First-principles data

clean m-HfO<sub>2</sub>(-111), surface Hf atom (bonded to 6 O, and to F of the adsorbate; 1.0 Å below the adsorbate-free surface's top heavy atom; one of 2 alike) beside the adsorbed product of the step MoF6 → MoF5* + F*, at a coverage of 0.76/nm² | r2SCAN+rVV10 (remark: the product may have lower forms) | minimum bond distance r<sub>min</sub>(Hf–O) 2.04 Å | Hf-O bond length (max) 2.37 Å | Hf–F bond length to the adsorbate 2.11 Å